Simulation summary

Crystal	Space group	Theory	Remark	Result
Ga₄Fe₄La₃	I4̄3m	r²SCAN	metallic, and in good metals electrons carry most of the heat	ratio of bulk to shear moduli (K/G) 2.03; compressional wave velocity 4.29 km s⁻¹; shear wave velocity 2.34 km s⁻¹; Debye velocity 2.61 km s⁻¹; θ_D 283 K; amorphous limit of the lattice thermal conductivity 0.66 W/m·K
U₃MnK₂O₁₁	R3̄c	r2SCAN+U	-	average volume of potassium atoms by Bader partitioning 19.0 Å³; average volume of manganese atoms by Bader partitioning 10.2 Å³; average volume of uranium atoms by Bader partitioning 14.0 Å³; average volume of oxygen atoms by Bader partitioning 14.5 Å³